Task: estimate the PBEsol result for tetragonal titanium(II) oxide (P42/mmc) (at 10 GPa) (remark: doubtful).
Answer: density of states N(E) averaged over approximately E_F ± 0.2 eV 0.655 states/eV per atom

Task: estimate the rSCAN result for ζ′-Ag2Ga (at 6 GPa) (remark: doubtful).
Answer: total density of states (TDOS) at E_F 0.316 states/eV per atom

Task: estimate the PBE+D3(BJ) result for orthorhombic AuAlF4 (Cmmm) (remark: without LO-TO splitting).
Answer: highest-frequency Γ mode without LO–TO splitting 615 cm-1

Task: estimate the PBEsol result for a sheet of ReMoS4.
Answer: density of states N(E) averaged over approximately E_F ± 0.2 eV 0.495 states/eV per atom